DFT results

NiCo2Ge2 [P4/mbm, No. 127], under an applied pressure of 20 GPa by SG4 => atomic volume 10.9 Å³ per atom